Y₅In (space group #123) was studied in r2SCAN meta-GGA, where its V/N equals 31.1 A^3/atom.
Tl₂MnCl₂F₂ (space group #139) was studied in r2SCAN+U+rVV10, where its V/N equals 21.3 A^3/atom.
CuAgAu3 (space group C2/m) was studied in r2SCAN meta-GGA, where its V/N equals 16.6 A^3/atom.
Y3ScGe2C (space group Immm) was studied in r2SCAN meta-GGA, where its V/N equals 22.3 A^3/atom.
Within r2SCAN meta-GGA, CuAu₄ (space group #12) is found to have a V/N of 16.4 A^3/atom.
Within r2SCAN meta-GGA, K₂AsOF₅ (space group #107) is found to have a V/N of 15.4 A^3/atom.
Within r2SCAN meta-GGA, U₃Cu₄Ge₄ (space group #71) is found to have a V/N of 18.1 A^3/atom.
NaAgInCl₆ (space group #149) was studied in r2SCAN+rVV10, where its V/N equals 24.5 A^3/atom.
Within r2SCAN meta-GGA, Ca₈AlSn₂ (space group #71) is found to have a V/N of 31.7 A^3/atom.
Within r2SCAN meta-GGA, Co₂Te₅ (space group #15) is found to have a V/N of 23.3 A^3/atom.
K₂LaUS₄ (space group #10) was studied in r2SCAN+rVV10, where its V/N equals 27.9 A^3/atom.
Within r2SCAN meta-GGA, NaAuH2 (space group R-3m) is found to have a V/N of 14.4 A^3/atom.